DFT results

Within r²SCAN ΔSCF on r²SCAN+rVV10 geometries, a surface Zn atom (bonded to 3 O, and to O of the adsorbate; 1.3 Å below the adsorbate-free surface's top heavy atom) beside adsorbed atomic O on ZnO(0001) (wurtzite, hydroxylated, 5.6 bridging OH/nm²) (adsorbed at an areal density of 0.92/nm²) (remark: the slab has an unscreened polarization field; the slab's own field lowers the top's lines by roughly 0.2 eV against the substrate's; a bond of the surface opens) is found to have a zinc 2p3/2 core-electron binding energy shift (ΔCEBE) from the same level in the substrate of 0.41 eV and an initial-state Zn 2p3/2 chemical shift referenced to the substrate signal of 0.21 eV.
A surface Zn atom (bonded to 4 O; 2.6 Å below the adsorbate-free surface's top heavy atom) beside the adsorbed product of the step O-H* + O-AlCl2* → (O)2AlCl* + HCl (earlier: AlCl3 monomer binds at O-H and loses Cl as HCl) on amorphous InGaZnO₄ with 6.9 OH groups/nm² (adsorbed at an areal density of 0.86/nm²) was studied in r²SCAN ΔSCF on r²SCAN+rVV10 geometries (remark: its lab check passed, but had no case like this; one small patch, and a learned potential made the glass; the surface is metastable, as it has a lower form; the product may have lower forms), where its zinc 2p3/2 core-electron binding energy shift (ΔCEBE) from the same level in the substrate equals -0.02 eV, its initial-state Zn 2p3/2 chemical shift referenced to the substrate signal equals -0.11 eV and its Zn 2p3/2 core-level shift from the substrate line (final-state part only) equals 0.09 eV.